First-principles data

Ta2CB [P-6m2] | MACE-MPA-0 (machine-learned potential) | average volume per atom: 13.5 A^3/atom
MgLaNi₂Bi₂ [No. 164] | PBEsol+DMFT | maximum long-time d-shell magnetic moment in the paramagnetic phase: 0.068 μ_B | maximum instantaneous local moment of a d shell: 0.899 μ_B | quasiparticle mass renormalisation: 1.224
potassium metazirconate [No. 65] | HSE06+BSE | binding energy Eb of the lowest-energy direct exciton: 0.600 eV | refractive index n at 589 nm with electron-hole interaction: 2.032
ZnHfN₂ [No. 166] | MS0 (remark: doubtful) | electron effective mass: 0.50 mₑ
Sr₂SeI₂ [No. 164] | vdW-DF2 | average volume per atom: 41.9 A^3/atom
Hf₂GaC [No. 166], [112̄0] axis strained uniaxially by -0.75% | SevenNet-l3i5 (machine-learned potential) | ΔE vs. the undeformed cell: 0.442 meV per atom | uniaxial stress (tension positive): -1.159 GPa
HfTiSi [No. 189] | PBEsol | electronic density of states near the Fermi level (within about 0.2 eV): 0.520 states/eV per atom | shear modulus (VRH average): 94.39 GPa | VRH-averaged elastic modulus E: 234.8 GPa | elastic tensor component C11: 281.8 GPa | elastic tensor component C12: 80.35 GPa | elastic tensor component C13: 111.8 GPa
Co₇Al [No. 225], [001] axis strained uniaxially by +1.5% | PET-OMat-S (machine-learned potential) | ΔE vs. the undeformed cell: 0.952 meV per atom | uniaxial stress (tension positive): 1.822 GPa